{"compound": "In0.6875Ga0.3125As/Al0.5625Ga0.4375As0.6875Sb0.3125 on In0.25Ga0.75As(001)", "method": "HSE06+SOC", "ΔEc (Al₀.₅₆₂₅Ga₀.₄₃₇₅As₀.₆₈₇₅Sb₀.₃₁₂₅ relative to In₀.₆₈₇₅Ga₀.₃₁₂₅As) [eV]": 1.02, "ΔEv (In₀.₆₈₇₅Ga₀.₃₁₂₅As relative to Al₀.₅₆₂₅Ga₀.₄₃₇₅As₀.₆₈₇₅Sb₀.₃₁₂₅) [eV]": 0.0299, "theoretical band gap of In₀.₆₈₇₅Ga₀.₃₁₂₅As [eV]": 0.505, "theoretical band gap of Al₀.₅₆₂₅Ga₀.₄₃₇₅As₀.₆₈₇₅Sb₀.₃₁₂₅ [eV]": 1.56}
{"compound": "InAs/In0.3125Al0.6875As0.3125Sb0.6875 on In0.625Al0.375As(001)", "method": "HSE06+SOC", "ΔEc (In₀.₃₁₂₅Al₀.₆₈₇₅As₀.₃₁₂₅Sb₀.₆₈₇₅ relative to InAs) [eV]": 1.21, "ΔEv (InAs relative to In₀.₃₁₂₅Al₀.₆₈₇₅As₀.₃₁₂₅Sb₀.₆₈₇₅) [eV]": -0.282, "theoretical band gap of InAs [eV]": 0.319, "theoretical band gap of In₀.₃₁₂₅Al₀.₆₈₇₅As₀.₃₁₂₅Sb₀.₆₈₇₅ [eV]": 1.25}
{"compound": "BiLuO3/CaSnO3 on LaScO3(001)", "method": "a dielectric-dependent hybrid+SOC", "remark": "this method failed a lab check: barrier for electrons", "ΔEc (CaSnO₃ relative to BiLuO₃) [eV]": -0.810}
{"compound": "SrZr0.5Hf0.5O3/PbSnO3 on Sr0.5Pb0.5SnO3(001)", "method": "a dielectric-dependent hybrid+SOC", "remark": "this method failed a lab check: barrier for electrons", "ΔEc (PbSnO₃ relative to SrZr₀.₅Hf₀.₅O₃) [eV]": -2.09}
{"compound": "In₀.₀₆₂₅Al₀.₆₂₅Ga₀.₃₁₂₅As₀.₉₃₇₅P₀.₀₆₂₅/InP heterojunction, coherently strained to (001)-oriented In₀.₅Ga₀.₅As", "method": "HSE06+SOC", "ΔEc (InP relative to In₀.₀₆₂₅Al₀.₆₂₅Ga₀.₃₁₂₅As₀.₉₃₇₅P₀.₀₆₂₅) [eV]": -0.484, "ΔEv (In₀.₀₆₂₅Al₀.₆₂₅Ga₀.₃₁₂₅As₀.₉₃₇₅P₀.₀₆₂₅ relative to InP) [eV]": 0.256, "theoretical band gap of In₀.₀₆₂₅Al₀.₆₂₅Ga₀.₃₁₂₅As₀.₉₃₇₅P₀.₀₆₂₅ [eV]": 1.62, "theoretical band gap of InP [eV]": 1.39}
{"compound": "InAlAs (In content 75%)/In₀.₅₆₂₅Al₀.₄₃₇₅As₀.₆₈₇₅Sb₀.₃₁₂₅ heterojunction, coherently strained to (001)-oriented In₀.₈₇₅Al₀.₁₂₅As", "method": "HSE06+SOC", "ΔEc (In₀.₅₆₂₅Al₀.₄₃₇₅As₀.₆₈₇₅Sb₀.₃₁₂₅ relative to In₀.₇₅Al₀.₂₅As) [eV]": 0.368, "ΔEv (In₀.₇₅Al₀.₂₅As relative to In₀.₅₆₂₅Al₀.₄₃₇₅As₀.₆₈₇₅Sb₀.₃₁₂₅) [eV]": -0.192, "theoretical band gap of In₀.₇₅Al₀.₂₅As [eV]": 0.766, "theoretical band gap of In₀.₅₆₂₅Al₀.₄₃₇₅As₀.₆₈₇₅Sb₀.₃₁₂₅ [eV]": 0.943}
{"compound": "GaAsSb (Sb content 56.25%)/InAlAs (In content 12.5%) heterojunction, coherently strained to (001)-oriented In₀.₁₂₅Al₀.₈₇₅As", "method": "HSE06+SOC", "ΔEc (In₀.₁₂₅Al₀.₈₇₅As relative to GaAs₀.₄₃₇₅Sb₀.₅₆₂₅) [eV]": 0.0132, "ΔEv (GaAs₀.₄₃₇₅Sb₀.₅₆₂₅ relative to In₀.₁₂₅Al₀.₈₇₅As) [eV]": 1.15, "theoretical band gap of GaAs₀.₄₃₇₅Sb₀.₅₆₂₅ [eV]": 0.786, "theoretical band gap of In₀.₁₂₅Al₀.₈₇₅As [eV]": 1.95}
{"compound": "CdS₀.₃₇₅Se₀.₅₆₂₅Te₀.₀₆₂₅/ZnCdTe (Zn content 50%) heterojunction, coherently strained to (001)-oriented ZnTe", "method": "HSE06+SOC", "ΔEc (Zn₀.₅Cd₀.₅Te relative to CdS₀.₃₇₅Se₀.₅₆₂₅Te₀.₀₆₂₅) [eV]": 0.984, "ΔEv (CdS₀.₃₇₅Se₀.₅₆₂₅Te₀.₀₆₂₅ relative to Zn₀.₅Cd₀.₅Te) [eV]": -0.873, "theoretical band gap of CdS₀.₃₇₅Se₀.₅₆₂₅Te₀.₀₆₂₅ [eV]": 1.43, "theoretical band gap of Zn₀.₅Cd₀.₅Te [eV]": 1.54}